Computed values

| crystal | space group | functional | gadolinium 5d occupation number per atom | DOS-weighted average of E − E_VBM over occupied Gd 5d states [eV] | gadolinium 4f occupation number per atom | DOS-weighted average of E − E_VBM over occupied Gd 4f states [eV] | titanium 3d occupation number per atom | DOS-weighted average of E − E_VBM over occupied Ti 3d states [eV] |
|---|---|---|---|---|---|---|---|---|
| NaGdTiO4 | Pbcm, #57 | DFT (r2SCAN) | 1.2 | -2.19 | 7.1 | -2.12 | 2.0 | -3.02 |